SrIrSb2 (Immm) by r2SCAN+rVV10 → principal EFG component Vzz at the Ir site -11.1 ×10²¹ V/m², η of the EFG at Ir 0.32, magnitude of CQ(Ir) 218 MHz, highest NQR transition frequency for Ir 111 MHz
Se-Sb glass (11 at.% Sb, balance Se) by r2SCAN+rVV10 → site-averaged Sb Born charge 2.39 e, site-averaged Se Born charge -0.29 e